formula; space group; case; theory; remark; result
orthorhombic Pca2_1 Hf0.5Zr0.5O2:Sr (3.12% of cation sites) with compensating vacancies on 1.56% and additional uncompensated vacancies on 1.56% of the O sites; -; σ = 0, Zr16Hf15SrO62 SQS (one configuration), homogeneous P reversal through Pbcm, O anions traversing the metal planes; PBEsol; "the same calculation in r2SCAN+rVV10 missed its lab check; real films switch at far lower fields"; "intrinsic coercive field from the path's steepest slope (forward) 16.5 MV/cm; intrinsic coercive field from the path's steepest slope (backward) 16.9 MV/cm"
SiH3SiHSiH3 adsorbed on Ru/Si-terminated CsCl-type RuSi(110) precovered with 2.1 tmm per nm²; -; 0.97 nm² cell, tmm: trimethylenemethane; rev-vdW-DF2; "this method missed its lab check on clean surfaces; the surface itself rearranges; a bond is so stretched that an adsorbate may be little more than its pieces; the layer rearranges into a higher form than its reference, and a lower one may exist"; formation energy (against SiH4(g) and H2(g)) -2.64 eV
shorted FeCAP made of (001)-oriented Pca21 Hf0.5Zr0.5O2 and (100)-oriented, oxygen-terminated RuO2 electrodes; -; 8 cation planes thick, ordered alloy, rutile RuO2 strained to fit the film, abrupt single-domain model, polarization counted from cubic fluorite, with 1 O added for each outermost cation at its top interface, polarized toward the top interface, at the interface that the polarization points toward; r²SCAN+rVV10; "not checked against measurements; the film reconstructed here"; "distance from the film's outermost cations to the electrode's first plane 2.38 Å; buckling of the electrode's first plane 0.53 Å; Bader charge of the nearer half of the electrode 1.35 e/nm²; mean Bader charge of the film's outermost O -0.97 e; greatest height of the film's O beyond its outermost cations 1.90 Å"
Al7 Ga1 N8; Cm, no. 8; vanadium on the gallium site, alloy with ordered site occupancies; r²SCAN with HSE06 band edges; this method missed its lab check; "highest stable charge 2 e; lowest stable charge -1 e"
conversion of the ring species cyclo[CH(SiI2)CHCHCHCH]* to cyclo[CH(SiI)CHCHCHCH]* with release of I* onto Si/Ti-terminated Ti5Si3(0001); -; -; rev-vdW-DF2; "this method missed its lab check; the surface itself rearranges; the program warned about an electronic state"; activation barrier from the adsorbed reactant 0.64 eV
α-quartz SiO2; P3221; F on O's site next to Sn on Si's site, net spin 0 μB at charge +1 and 1 μB at charge 0, in a metastable form at charge +1; r2SCAN; "it has rearranged away from the named sites; this method missed its lab check"; "transition level above valence band (+1/0) 2.87 eV; transition level below conduction band (+1/0) 3.74 eV"
wurtzite gallium(III) nitride; P6_3mc, no. 186; B_Ga–Cd_Ga pair, q = -1; r2SCAN; such values missed their lab check; initial-state N 1s binding-energy shift from the perfect crystal (one atom 3.6 Å from the defect's centre, the higher in value of 2 sorts there) -0.47 eV
bare TiN (100) substrate; -; "surface Ti atom (bonded to 5 N, and to 2 C of the adsorbate; 0.3 Å above the adsorbate-free surface's top heavy atom) beside intact adsorbed RuCpEt(CO)2, 0.86 nm⁻² coverage"; RPBE ΔSCF on r²SCAN+rVV10 geometries; its lab check passed, but had no case like this; core-level Ti 2p3/2 binding-energy shift (relative to the substrate's own line) 0.14 eV
hydroxyl-terminated hexagonal La2O3(0001) with a surface OH density of 10.0 nm⁻²; -; "O atom (in CH4AlO; bonded to H and Al, and to La of the surface; accepting 2 H bonds from O) of the adsorbed product of the step O-AlMe2* + H2O → O-AlMe(OH)* + CH4 (earlier: AlMe3 monomer binds at O-H and loses Me as CH4), 0.83 nm⁻² coverage"; r²SCAN on r²SCAN+rVV10 geometries; "one of several forms of this termination; the surface is metastable, as it has a lower form; the product may have lower forms; a little less sure, as it converged slowly"; "Bader charge of O (with the core hole, counting its charge) -0.84 e; adsorbate's gain of Bader electrons with the core hole (which overstates the charge transfer) 0.15"
(0001) facet of LaF3; -; ligand transfer F* + BF2Cl → Cl* + BF3, which hands Cl to a top La atom (originally bonded to 9 F), 1.33 nm² slab cell; r²SCAN+rVV10; -; "Cl-La distance at the transition state (a bond that the reaction forms) 3.10 Å; B-F distance at the transition state (a bond that the reaction forms) 1.33 Å; B-Cl distance at the transition state (a bond that the reaction breaks) 2.29 Å; lower bound on the transition state's imaginary frequency 26 cm-1"
OH on Rh(211) in the presence of preadsorbed Cp (1.7 × 10¹⁴ cm⁻²); -; slab cell with a surface area of 1.78 nm²; rev-vdW-DF2; the search may have missed a lower arrangement of the layer; "net Bader charge on the adsorbate -0.45 e; work function change on adsorption 0.03 eV; highest harmonic wavenumber of the adsorbate 3600 cm-1"
hydroxylated (0001) slab of wurtzite ZnO (bridging OH: 5.6 nm⁻²); -; adsorbed product of the step O-Sn(OMe)3* + H2O → O-Sn(OH)(OMe)2* + MeOH (earlier: Sn(OMe)4 monomer binds at O-H and loses OMe as MeOH), 0.92 nm⁻² coverage; r²SCAN on r²SCAN+rVV10 geometries; "the slab has an unscreened polarization field; the product may have lower forms"; shift of the vacuum level by the adsorbate (relative to the adsorbate-free surface) 1.13 eV